## Sc5Bi3 in Pnma
DFT (r2SCAN) results
K$_0$: 69 GPa

## rhombohedral Mo$_3$Nb$_2$Ta$_2$ in R-3m
DFT (r2SCAN) results
V$_{zz}$ at the Nb nucleus: -1.62 ×10²¹ V/m²
EFG asymmetry parameter η at the Nb site: 0.00
modulus of the niobium nuclear quadrupole coupling e²Qq/h: 12.5 MHz
maximum niobium nuclear quadrupole resonance (NQR) frequency: 2.08 MHz

## monoclinic PaNiCaS$_4$ in P2$_1$/m
DFT (r2SCAN) results
real part of the relative permittivity at 633 nm: 5.0
ε$_2$ at 633 nm: 10

## C4H3Cl4O4Rb in P-1
r²SCAN+rVV10 results
electron effective mass along an axis tilted 10 degrees from [110]: 5.6 mₑ
electron m* at 16° relative to the a–b plane normal: 10 mₑ
electron effective mass along an axis tilted 16 degrees from [1−10]: 24 mₑ